Compound; Space group; Case; measured; Method; Remark; Result
tetragonal Al2S3; I41md; neutral missing sulfur atom (2-fold site), 40-atom supercell; undoped Al2S3 (α, P61): band gap = 4.1 eV (300 K); HSE06; -; "calculated largest spacing between adjacent energy levels near the Fermi level 3.709 eV; calculated ε(lowest unoccupied) − ε(highest occupied) 3.709 eV"
orthorhombic Ga7AlSb8; Amm2; zinc substitutional on gallium (site 3 of 4), substituted fraction x = 1/14; -; HSE06; -; "calculated largest spacing between adjacent energy levels near the Fermi level 0.718 eV; calculated ε(lowest unoccupied) − ε(highest occupied) 0.000 eV"
rhombohedral Ti2Fe3Sb2; R3m; selenium substitutional on antimony (13-fold site), substituted fraction x = 1/8; -; r2SCAN+rVV10; -; "total magnetic moment per cell 15 μB; largest on-site spin moment 2.559 μB"
Rb4In2S5; P-1; Zn substituting for In (site 2 of 2), 1 in 8; -; DD-r2SCANH; -; "calculated ε(lowest unoccupied) − ε(highest occupied) 2.345 eV; total magnetic moment per cell 1 μB; largest on-site spin moment 0.404 μB"
tetragonal Mg3PtAu2; P4/mmm; (110) face, 4.5 Å thick film; -; r2SCAN+SOC; doubtful; density of states within about 0.2 eV of the Fermi energy 0.483 states/eV per atom
rhombohedral Sc2VAlO6; R3; zinc substitutional on aluminum, substituted fraction x = 1/4; -; PBEsol; -; substitution energy E_sub 3.22 eV
Ca2Ni2Ge; -; (100)-oriented slab, around 9 Å in thickness, indices relative to the ordered structure's axes; -; HSE06; doubtful; density of states within about 0.2 eV of the Fermi energy 0.456 states/eV per atom
Ta6Mo; -; (10-11)-oriented slab, thickness ≈ 8 Å, indexed as {653} in the underlying cubic cell, Nb substituted for the outermost Ta; -; r2SCAN; -; calculated energy gap 0.00 eV
cubic La2CrGa6; Fm-3m; (110) face, 12.6 Å thick film; -; r2SCAN; not the ground state; "average nearest-neighbor distance ⟨dNN⟩ 2.728 Å; film thickness measured between the outermost atomic centers 12.21 Å; shortest interatomic contact 2.567 Å"
Y6AsSe5; C2/m; Cl substituting for Se (site 2 of 3), 1 in 15; -; HSE06; -; density of states within about 0.4 eV of the Fermi energy 0.404 states/eV per atom
monoclinic NaSeAsS; Cc; neutral sulfur on the selenium site, 32-atom cell, chemical potentials of the pure elements; -; HSE06; -; E_form -0.05 eV
cubic ScAgZn2; F-43m; (110) face, 4.5 Å thick film; -; r2SCAN; -; work function Φ 4.07 eV
orthorhombic ZrPdSi; Pnma; neutral silver interstitial, 24-atom cell, chemical potentials of the pure elements; -; r2SCAN+SOC; doubtful: it includes the strain energy of another functional's geometry; E_form 6.15 eV
tetragonal Nb2Cu; P4/nmm; (100) face, 8.1 Å thick film; -; HSE06; -; density of states within about 0.2 eV of the Fermi energy 0.454 states/eV per atom
monoclinic Sn5Se7; C2/m; bismuth substitutional on tin (site 3 of 3), 20% Bi doping; -; PBEsol; -; density of states within about 0.4 eV of the Fermi energy 0.340 states/eV per atom
TiMo2AlC2 MAX phase; -; vanadium substitutional on molybdenum, 25% V doping; -; PBEsol; -; density of states within about 0.4 eV of the Fermi energy 0.443 states/eV per atom
tetragonal AgAl3As2Se2; P-4m2; -; -; PET-MAD-S 1.6 (machine-learned potential); -; "Voigt–Reuss–Hill shear modulus 28.03 GPa; VRH Young's modulus 72.93 GPa; C11 108.8 GPa; C12 25.24 GPa; C13 47.52 GPa; C33 91.11 GPa"
MnIrSn; F-43m; -; -; r2SCAN; -; total magnetic moment per atom 1.31 Bohr magnetons per atom
Mg2Al2Se3Te2; P-3m1; sheet, 1 layer; -; HSE06+D3; -; EA 2.79 eV
SnGeSSe; Pmmn; (100) surface, 4.0 Å film; -; PBEsol; -; ionization potential (IP) 4.87 eV
orthorhombic Ba2InGa3; Fmmm; neutral missing gallium atom (site 2 of 2), 24-atom supercell; -; r2SCAN; -; density of states within about 0.4 eV of the Fermi energy 0.559 states/eV per atom
ZnCN2; C2; Zr substituting for Zn, 1 in 8; -; r2SCAN; -; substitution energy E_sub -0.59 eV
hexagonal WRh3; P63/mmc; -; -; vdW-DF2; -; density of states within about 0.4 eV of the Fermi energy 0.736 states/eV per atom
Hf2MnPd9; P4/mmm; -; -; r2SCAN; -; "a 3.968 Å; unit cell dimension c 11.82 Å"